Task: estimate the PBE+D3(BJ) result for a neutral sulfur monovacancy (VS) (site 4 of 6) in ordered W$_{0.25}$Mo$_{0.75}$S$_{1.5}$Se$_{0.5}$ [P3m1, #156] (36 atoms per supercell).
Answer: total spin moment per cell 0.090 μB and largest local magnetic moment (spin contribution) 0.023 μB

Task: estimate the PET-OMAD-S (machine-learned potential) result for ZnLiPTe$_{4}$ [I-4, #82].
Answer: atomic volume 31 Å^3/atom

Q: What does PBE give for ordered In$_{0.5}$Ga$_{0.5}$P$_{0.5}$Sb$_{0.5}$ (11-20) [P3m1, #156] (thickness t = 6.4 Å)?
A: The CBM depth below vacuum is 4.6 eV.

Q: What does MS2 give for neutral antisite hafnium on the titanium sublattice (HfTi) in HfTiCN [R3m, #160] (28-atom cell, chemical potentials of the pure elements) (remark: doubtful: it includes the strain energy of another functional's geometry)?
A: The energy of formation is -0.2 eV.